Simulation summary

| crystal | symmetry | system | functional | remark | result |
|---|---|---|---|---|---|
| hexagonal PtBaSb | P-6m2, No. 187 | substitutional Cu on the Pt site (CuPt), 1 out of 8 | WC | doubtful | density of states N(E) averaged over approximately EF ± 0.4 eV 0.503 states/eV per atom |
| CuPt-ordered GaInAs₂ | - | substitutional Hg on the In site (HgIn), 1 out of 7 | MACE-MPA-0+D3(BJ) (machine-learned potential) | - | substitutional energy 0.73 eV |
| tetragonal NiFeYSi₂(100) slab | I-4m2, No. 119 | 5.8 Å thick film | DFT (PBEsol) | doubtful | WF 4.22 eV |
| orthorhombic ScLa₃Ge₄Si₄ | C222, No. 21 | - | PET-OMAD-S (machine-learned potential) | - | formation enthalpy -0.57 eV per atom |